Task: estimate the RPBE at r2SCAN's lattice result for Ca on Ga's site next to F on N's site in wurtzite GaN (P63mc) (charge +1, Cs symmetry).
Answer: mean F–Ga distance (defect F to 2 Ga neighbours) 2.136 angstrom